Calculated properties

Compound & System & Theory & Remark & Result \\
\hline
PtF2 adspecies on the Si-terminated (011) surface of PtSi (cell axes b < a < c) & - & detailed balance with unit sticking on rev-vdW-DF2 & this method missed its lab check on binding energies; some starts fell apart, so it may be short-lived & log10 of the desorption rate constant in s⁻¹ at 200 °C -20.6; log10 of the desorption rate constant in s⁻¹ at 300 °C -14.3; log10 of the desorption rate constant in s⁻¹ at 400 °C -10.0 \\
gas-phase reaction Nb(OiPr)5 → Nb(OH)(OiPr)4 + propene & - & PBE0-D3(BJ) & not checked against measurements & enthalpy of activation at 298 K (one step) 223.5 kJ/mol; single-step entropy of activation, ΔS‡, at 298 K and 1 bar -3 J/(mol K) \\
HfO2(001) (monoclinic, clean surface) & Al atom (in C2H6Al; bonded to 2 C, and to 2 O of the surface) of reacted AlMe3 (split into C2H6Al (on Hf and O) and CH3 (on Hf)), adsorbate coverage of 0.95 per nm² & PBEsol ΔSCF on r²SCAN+rVV10 geometries & not checked against measurements; the surface is metastable, as it has a lower form; other products may be lower & core-level shift (CLS) of Al 2p3/2 relative to aluminum coordinated to 3 C in the free AlMe3 molecule -0.59 eV \\
amorphous In-Ga-Zn-O (In:Ga:Zn = 1:2:1) & Ga atom (neighbours O at 1.82, 1.87, 1.89 and 1.89 Å; nearest metal Zn at 2.79 Å; 3.69 Å from the defect) at interstitial H (charge 0; as H on metal; nearest metals Zn at 1.6 Å, Ga at 2.6 Å, Zn at 3.2 Å, Ga at 3.4 Å and In at 3.4 Å) & LAK on r²SCAN geometries & a learned potential made the glass; the structure isn't a minimum in HSE06; the isotropic part lacks core polarization; this form is never the stable one in HSE06 & Fermi contact term of the ⁶⁹Ga nucleus -50.5 MHz; ⁶⁹Ga principal HFCC (smallest in magnitude) -47.8 MHz; ⁶⁹Ga hyperfine coupling Ayy (intermediate-magnitude principal value) -51.0 MHz; principal ⁶⁹Ga hyperfine coupling constant of largest magnitude -52.5 MHz \\